Simulation summary

r²SCAN gives a neutral Y vacancy (site 2 of 2) in Y3Cu4Si2 in C2/m (27-atom cell, from the pure elements) a formation energy E_f of 4.32 eV. r²SCAN+rVV10 gives MnB2SnO6 in R-3, #148 a maximum spin magnetic moment on a single atom of 4.446 μ_B. r²SCAN predicts that Ta7BiGa4C4 in P-6m2, #187 (intermediate pair) (remark: doubtful) has a pair association energy (negative favors association) of -0.682 eV. r²SCAN predicts that MgCd5Te6 in R3, #146 has a unit-cell parameter a of 8.005 Å and a unit-cell edge length c of 22.72 Å. HSE gives MnZnSnO4 in Imma a density of states N(E) averaged over approximately E_F ± 0.4 eV of 0.004 states/eV per atom and a maximum spin magnetic moment on a single atom of 4.404 μ_B. OFR2 gives Rh3Ga in Pm-3m, #221 (remark: doubtful: it includes the strain energy of another functional's geometry) a ΔE_f of -0.24 eV/atom. HSE predicts that a neutral P-on-C antisite defect (P_C) (site 2 of 2) in Ti5C3P2 in R-3m, #166 (40-atom host supercell) has a density of states N(E) averaged over approximately E_F ± 0.4 eV of 0.310 states/eV per atom. r²SCAN gives a (110) film of SrTcO3 (about 10 Å thick (on the ordered crystal's own axes), with S for the outermost O) a calculated energy gap of 0.51 eV. r²SCAN predicts that Au-site Ag (Ag_Au) in Sr2Pt3AuGe4 in P-4m2, #115 (1 out of 4) has a unit-cell parameter a of 4.472 Å, a unit-cell edge length c of 10.04 Å, a doped-site bond distance d_avg, averaged over the 4 nearest neighbours of 2.636 Å and a change in cell volume per atom of 0.032 %. DFT-LDA predicts that ordered Al0.75Ga0.25Sb0.5As0.5 in Amm2, #38 (remark: doubtful: it includes the strain energy of another functional's geometry) has a ΔE_f of -0.18 eV/atom. PET-OMAD-S (machine-learned potential) predicts that Ba-site Rb (Rb_Ba) (site 2 of 2) in 9R-barium ruthenate (1 out of 6) has a substitutional energy of 2.71 eV. r²SCAN+D3(BJ) gives a neutral Pd-site vacancy (V_Pd) (8-fold site) in Sc2ZrPd3 in P4/mmm, #123 (24-atom cell, μ_i = μ_i(pure element)) (remark: doubtful: it includes the strain energy of another functional's geometry) a formation energy E_f of 2.63 eV. HSE gives V5MnSi2 in P-4m2 (remark: doubtful: the average over energy may be far from the value at the Fermi level itself, and can even change the other way) a density of states N(E) averaged over approximately E_F ± 0.4 eV of 0.425 states/eV per atom. rev-vdW-DF2 gives ordered PbS0.6Se0.4 in I4/mmm, #139 (remark: doubtful: the gap is so narrow that the bands may be inverted) a m_h* (harmonic average over directions) of 0.113 m₀. HISS predicts that Co-site Pd (Pd_Co) (site 2 of 3) in Co3NiSi2 in Pmn21, #31 (1 out of 12) (remark: doubtful: the cells may be in different spin or electronic states, so their differences needn't come from the stated change) has a density of states N(E) averaged over approximately E_F ± 0.4 eV of 0.233 states/eV per atom, a DOS spin polarization near E_F of -5.04 %, a total magnetic moment per cell of 12.51 μ_B and a maximum spin magnetic moment on a single atom of 1.496 μ_B. r²SCAN predicts that the (110) surface of FrInO2 in I-42d (6.7 Å film) has an ionisation energy of 4.57 eV. GGA-PBEsol gives FrSeO2F in P21/m, #11 (remark: doubtful) an electron effective mass m* of 1.33 m₀. SG4 predicts that a (0 1 0)-oriented surface of V4Pd in Fmmm, #69 (t_film = 8.5 Å) (remark: doubtful: it includes the strain energy of another functional's geometry) has an E_surf of 2.51 J/m^2. GGA-PBEsol gives Tl-site Cd (Cd_Tl) (site 1 of 4) in Tl4SiS4 in Cc, #9 (12.5% Cd-doped) a calculated largest gap near E_F of 0.675 eV and a calculated HOMO-LUMO gap of 0.000 eV. Experimentally, undoped Tl4SiS4 (phase not stated) has a band gap of 2.2 eV. DFT-LDA gives a (1 0 0)-oriented surface of LaCu2GaGe in P4/nmm, #129 (t_film = 4.2 Å) a WF of 4.08 eV. r²SCAN predicts that Hf-site Ta (Ta_Hf) (site 1 of 3) in Hf5N4 in R-3m, #166 (1 out of 20) has a substitutional energy of 1.78 eV. vdW-DF3-opt2 gives a (1 1 0)-oriented surface of LaNi3Zn2 in Cmcm, #63 (t_film = 18.4 Å) a density of states N(E) averaged over approximately E_F ± 0.2 eV of 0.629 states/eV per atom. GGA-PBEsol predicts that a neutral Cu-site vacancy (V_Cu) (site 3 of 3) in PtCu6 in I4/mmm, #139 (35-atom host supercell) has a density of states N(E) averaged over approximately E_F ± 0.4 eV of 0.406 states/eV per atom. GGA-PBEsol predicts that Ge-site Cr (Cr_Ge) in stannite copper zinc germanium sulfide (1 out of 5) has a calculated largest gap near E_F of 0.461 eV and a calculated HOMO-LUMO gap of 0.461 eV. Experimentally, undoped Cu2ZnGeS4 (stannite, I-42m) has a band gap of 2.25 eV (300 K, direct). r²SCAN gives B-site C (C_B) in LaCoBN in P4/nmm, #129 (1 out of 8) a unit-cell parameter a of 3.713 Å, a unit-cell edge length c of 7.356 Å, a mean shortest interatomic distance from the doping site of 1.423 Å and a change in cell volume per atom of -0.679 %. r²SCAN+SOC gives a neutral Hf vacancy (next to 5 Hf, 1 Nb and 8 Zn) in Hf4NbZn5 in P4/mmm (40-atom cell, from the pure elements) (remark: doubtful: it includes the strain energy of another functional's geometry) a formation energy E_f of 1.83 eV. r²SCAN gives a neutral Ru vacancy (next to 2 Nb and 6 Ti) in Ti3Ta2NbRu6 in P4mm (24-atom cell) an average outward displacement of the defect's nearest neighbors of -0.067 Å and a maximum host-atom displacement of 0.099 Å. r²SCAN gives Ba8Sn3GeP8 in P1 (remark: doubtful) a m_h* (harmonic average over directions) of 0.660 m₀. EAM (force field) gives Co2Pt3Ni2 in R3m, #160 a compression modulus of 201 GPa. HLE16 gives Hf3SnS8 in P2/m, #10 an electron effective mass m* of 0.58 m₀. DFT-LDA predicts that ordered Mg1.75Cd0.25Rh in Imma, #74 (widely separated impurity pair) has a density of states N(E) averaged over approximately E_F ± 0.4 eV of 0.410 states/eV per atom. GGA-PBEsol gives Cd4FeOSe4 in I-4, #82 a net magnetization of 0.40 Bohr magnetons per atom.